Task: estimate the a tunnelling model on r²SCAN (our DFT code, on VASP's structure) result for As for Si in plane 2 (site 2, with 1 Ti and 4 Si as neighbours) at a contact of amorphous Ti0.50Si0.50 on Si, sample 26.
Answer: log10 of the contact resistivity in Ω cm² -9.39

Q: What does a tunnelling model on r²SCAN (VASP, relaxed) give for Sn in a void of the film (site 2, with 2 Ti and 6 Si as neighbours) at a contact of amorphous Ti0.33Si0.67 on Si, sample 3?
A: The log10 of the contact resistivity in Ω cm² is -9.18.

Task: estimate the a tunnelling model on HSE06 with spin–orbit coupling result for substitutional B on Si site 7 (6 Ti and 2 Si neighbors) in the film of the amorphous Ti0.50Si0.50/Si contact (sample 8).
Answer: log10 of the contact resistivity in Ω cm² -8.34

Task: estimate the a tunnelling model on HSE06 (VASP, unrelaxed) result for substitutional Se on Si site 2 (1 Ge and 3 Si neighbors) in layer 3 of the a-Ti0.33(Si,Ge)0.67/Si0.5Ge0.5 interface (sample 4).
Answer: log10 of the contact resistivity in Ω cm² -9.32

Q: What does a tunnelling model on HSE06 with spin–orbit coupling give for As for Si in plane 5 (site 1, with 1 Ge and 3 Si as neighbours) at a contact of amorphous Ti0.50(Si,Ge)0.50 on Si0.5Ge0.5, wide sample 2?
A: The log10 of the contact resistivity in Ω cm² is -9.16.

Q: What does a tunnelling model on r²SCAN (VASP, relaxed, force limit: 0.01) give for Ga_Si at the a-Ti0.50Si0.50/Si contact (plane 3, site 4, 4 Si neighbours, sample 14)?
A: The log10 of the contact resistivity in Ω cm² is -9.10.

Q: What does a tunnelling model on r²SCAN (VASP, relaxed) give for substitutional P on Si site 1 (2 Ge and 2 Si neighbors) in layer 1 of the a-Ti0.50(Si,Ge)0.50/Si0.5Ge0.5 interface (sample 11)?
A: The log10 of the contact resistivity in Ω cm² is -9.17.

Q: What does a tunnelling model on r²SCAN (VASP, relaxed) give for Sb_Si at the a-Ni0.50Si0.50/Si contact (plane 2, site 2, 4 Si neighbours, sample 4)?
A: The log10 of the contact resistivity in Ω cm² is -9.22.

Task: estimate the a tunnelling model on r²SCAN (VASP, relaxed) result for P_Si at the a-Ti0.50Si0.50/Si contact (plane 2, site 1, 4 Si neighbours, sample 14).
Answer: log10 of the contact resistivity in Ω cm² -9.34

Task: estimate the a tunnelling model on r²SCAN (VASP, relaxed) result for B substituting for Si in atomic plane 3 of the interface between amorphous Ti0.62(Si,Ge)0.38 and Si0.5Ge0.5 (site 1, 4 Si nearest neighbours, sample 3).
Answer: log10 of the contact resistivity in Ω cm² -9.24

Q: What does a tunnelling model on r²SCAN (VASP, relaxed) give for Sb_Si at the a-Co0.50Si0.50/Si contact (plane 2, site 1, 4 Si neighbours, sample 2)?
A: The log10 of the contact resistivity in Ω cm² is -9.23.

Task: estimate the a tunnelling model on HSE06 with spin–orbit coupling result for substitutional Sb on Si site 2 (2 Ge and 2 Si neighbors) in layer 1 of the a-Ti0.50(Si,Ge)0.50/Si0.5Ge0.5 interface (sample 11).
Answer: log10 of the contact resistivity in Ω cm² -9.19

Task: estimate the a tunnelling model on r²SCAN (VASP, relaxed, spin orbit: False) result for sample 4 of the junction between amorphous Ti0.50Si0.50 and the underlying Si with one In atom in an interstice of the film (site 1, coordination shell of 2 Ti and 9 Si).
Answer: log10 of the contact resistivity in Ω cm² -8.37

Q: What does a tunnelling model on r²SCAN (VASP, relaxed) give for the Se-for-Ge substitution in layer 2 of a-Ti0.50Ge0.50/Ge interface sample 1 (site 3, NN: 1 Ti + 4 Ge)?
A: The log10 of the contact resistivity in Ω cm² is -9.51.

Task: estimate the a tunnelling model on r²SCAN (VASP, relaxed, spin orbit: False) result for the Sb-for-Si substitution in layer 2 of a-Ti0.50Si0.50/Si interface sample 14 (site 3, NN: 2 Ti + 4 Si).
Answer: log10 of the contact resistivity in Ω cm² -9.30

Task: estimate the a tunnelling model on HSE06 (VASP, unrelaxed) result for the B-for-Si substitution in layer 1 of a-Co0.50Si0.50/Si interface sample 4 (site 3, NN: 3 Co + 2 Si).
Answer: log10 of the contact resistivity in Ω cm² -9.04

Task: estimate the a tunnelling model on r²SCAN (our DFT code, on VASP's structure) result for Se for Si in plane 2 (site 2, with 2 Ti and 3 Si as neighbours) at a contact of amorphous Ti0.50Si0.50 on Si, sample 14.
Answer: log10 of the contact resistivity in Ω cm² -9.04

Q: What does a tunnelling model on HSE06 (our DFT code, unrelaxed) give for P_Si at the a-Co0.50Si0.50/Si contact (plane 3, site 1, 4 Si neighbours, sample 3)?
A: The log10 of the contact resistivity in Ω cm² is -9.47.

Q: What does a tunnelling model on r²SCAN (our DFT code, unrelaxed) give for In substituting for Si in plane 1 (site 2, 1 Ti, 1 Ge and 3 Si neighbors) of the amorphous Ti0.50(Si,Ge)0.50/Si0.5Ge0.5 interface (wide sample 9)?
A: The log10 of the contact resistivity in Ω cm² is -9.19.

Q: What does a tunnelling model on r²SCAN (VASP, relaxed) give for Ga_Si at the a-Zr0.50Si0.50/Si contact (plane 4, site 1, 4 Si neighbours, sample 1)?
A: The log10 of the contact resistivity in Ω cm² is -9.40.

Task: estimate the a tunnelling model on HSE06 with spin–orbit coupling result for Sb_Ge at the a-Ni0.50(Si,Ge)0.50/Si0.5Ge0.5 interface (layer 3, site 4, neighbors: 4 Si, sample 2).
Answer: log10 of the contact resistivity in Ω cm² -9.32

Task: estimate the a tunnelling model on r²SCAN (our DFT code, unrelaxed) result for substitutional S on Si site 1 (2 Ge and 2 Si neighbors) in layer 1 of the a-Ti0.50(Si,Ge)0.50/Si0.5Ge0.5 interface (sample 12).
Answer: log10 of the contact resistivity in Ω cm² -9.44

Task: estimate the a tunnelling model on HSE06 with spin–orbit coupling result for substitutional Sn on Ge site 4 (2 Ti, 3 Ge and 1 Si neighbors) in the amorphous Ti0.33(Si,Ge)0.67 contact film on Si0.5Ge0.5 (sample 4).
Answer: log10 of the contact resistivity in Ω cm² -8.97

Task: estimate the a tunnelling model on HSE06 with spin–orbit coupling result for the P-for-Si substitution in layer 2 of a-Zr0.50Si0.50/Si interface sample 2 (site 2, NN: 1 Zr + 4 Si).
Answer: log10 of the contact resistivity in Ω cm² -9.14

Q: What does a tunnelling model on r²SCAN (VASP, relaxed, spin orbit: False) give for In for Si in plane 2 (site 4, with 1 Zr and 4 Si as neighbours) at a contact of amorphous Zr0.50Si0.50 on Si, sample 3?
A: The log10 of the contact resistivity in Ω cm² is -8.95.